Simulation summary

rev-vdW-DF2 gives an ordered monolayer of the alcohol C12H26O (R-OH → RO* + H*, R = dodecyl, H* on a surface anion) on clean AlN(10-10) (molecules packed at 2.59 per nm², 2 to a cell) (remark: this kind of calculation missed its lab check; such tilts were far too large) a mean chain tilt from the substrate normal of 63.5 °. rev-vdW-DF2 predicts that an ordered monolayer of the phosphonic acid C4H11O3P (R-PO(OH)2 → RPO3* + H2, R = butyl) on bare Ta(110) substrate (molecules packed at 5.21 per nm², 2 to a cell) (remark: this kind of calculation missed its lab check; such tilts were far too large) has a mean chain tilt from the substrate normal of 39.5 °. rev-vdW-DF2 gives an ordered monolayer of the aminosilane C16H34F3NSi (O-H* + R-SiMe2(NMe2) → O-SiMe2R* + HNMe2, R = 12,12,12-trifluorododecyl) on hydroxylated α-Al2O3(0001) slab with 15.3 bridging OH per nm² of surface (molecules packed at 2.04 per nm², 2 to a cell) (remark: this kind of calculation missed its lab check; such tilts were far too large) a mean chain tilt from the substrate normal of 64 °. rev-vdW-DF2 predicts that an ordered monolayer of the alcohol C4H10O (R-OH → RO* + H*, R = butyl, H* on a surface anion) on unpassivated (110) face of rutile-structured SnO2 (molecules packed at 4.66 per nm², 2 to a cell) (remark: this kind of calculation missed its lab check; sensitive to the slab's thickness; such tilts were far too large; protons moved, so the layer isn't quite the equation's product) has a mean chain tilt from the substrate normal of 27 °. rev-vdW-DF2 gives an ordered monolayer of the amine C18H39N (R-NH2 → RNH2*, R = octadecyl) on bare Rh(111) (4.6 molecules per nm², 2 per cell) (remark: this kind of calculation missed its lab check; such tilts were far too large) a mean chain tilt from the substrate normal of 37 °. rev-vdW-DF2 predicts that an ordered monolayer of the thiol C6H6S (R-SH → RS* + H*, R = phenyl, H* on a surface anion) on bare tetragonal SrTiO3(001), TiO2-ended (molecules packed at 2.2 per nm², 2 to a cell) (remark: this kind of calculation missed its lab check; such tilts were far too large) has a mean chain tilt from the substrate normal of 80 °. rev-vdW-DF2 predicts that an ordered monolayer of the phosphonic acid C18H39O3P (R-PO(OH)2 → RPO3H* + ½ H2, R = octadecyl) on bare Cu(110) substrate (molecules packed at 4.46 per nm², 2 to a cell) (remark: this kind of calculation missed its lab check; such tilts were far too large) has a mean chain tilt from the substrate normal of 42 °. rev-vdW-DF2 gives an ordered monolayer of the thiol C12H23F3S (R-SH → RS* + H*, R = 12,12,12-trifluorododecyl, H* on a surface anion) on bare rutile TiO2(110) (3.92 molecules per nm², 3 per cell) (remark: this kind of calculation missed its lab check; sensitive to the slab's thickness; such tilts were far too large; not every molecule is bonded to the surface; protons moved, so the layer isn't quite the equation's product) a mean chain tilt from the substrate normal of 44.7 °.